First-principles data

At the r2SCAN level, an O atom (bonded to 1 Ga and 2 Zn; to 2 Ga and 2 Zn without the defect; 2.13 Å from the defect) at an O vacancy (charge 0; the missing O was bonded to 2 In, 1 Ga and 1 Zn; nearest metals Zn at 1.5 Å, In at 1.9 Å, Ga at 2.1 Å, In at 3.0 Å and Ga at 3.6 Å) in amorphous InGaZnO4 (cooled at 3 K/ps) (remark: such values missed their lab check; a learned potential made the glass; includes a lasting rearrangement of the glass) shows a NQCC C_Q for ¹⁷O of 6.01 MHz and a quadrupolar asymmetry parameter ηQ of 0.60.